Calculated properties

Crystal  Space group  Method  Density [g/cm³]  Energy above competing phases [meV/atom]  Cohesive energy [eV/atom]  States at Fermi level [per eV per atom]
rhombohedral Ti8C3N2  R-3m, #166  r2SCAN  4.78  16  6.55  0.48